La5Pd6 in Cmmm, orthorhombic by r2SCAN => interband ε_2 at 0.5 eV 63, interband ε_2 at 0.75 eV 29, interband ε_2 at 1 eV 17, interband ε_2 at 1.25 eV 18, interband ε_2 at 1.5 eV 17, interband ε_2 at 2 eV 16
Zn8Ga2Al in C2/m, monoclinic by r2SCAN => interband ε_2 at 0.5 eV 102, interband ε_2 at 0.75 eV 81, interband ε_2 at 1 eV 55, interband ε_2 at 1.25 eV 43, interband ε_2 at 1.5 eV 37, interband ε_2 at 2 eV 31
IrPtZn2 in P4/mmm, tetragonal by r2SCAN => interband ε_2 at 3 eV 9.7, interband ε_2 at 5 eV 6.2
CaNi6Sb4 in P-6m2, hexagonal by r2SCAN => interband ε_2 at 3 eV 12, interband ε_2 at 5 eV 8.1
orthorhombic YPdAl by r2SCAN => interband ε_2 at 3 eV 8.1, interband ε_2 at 5 eV 7.5
La2YPd2 in P4/mbm, tetragonal by r2SCAN => interband ε_2 at 0.5 eV 72, interband ε_2 at 0.75 eV 52, interband ε_2 at 1 eV 38, interband ε_2 at 1.25 eV 36, interband ε_2 at 1.5 eV 23, interband ε_2 at 2 eV 16
HoPdGa in Pnma, orthorhombic by r2SCAN => interband ε_2 at 0.5 eV 75, interband ε_2 at 0.75 eV 61, interband ε_2 at 1 eV 37, interband ε_2 at 1.25 eV 28, interband ε_2 at 1.5 eV 20, interband ε_2 at 2 eV 13
BaCuAgSn2 in I-4m2, tetragonal by r2SCAN => interband ε_2 at 0.5 eV 21, interband ε_2 at 0.75 eV 11, interband ε_2 at 1 eV 10, interband ε_2 at 1.25 eV 8.6, interband ε_2 at 1.5 eV 9.1, interband ε_2 at 2 eV 13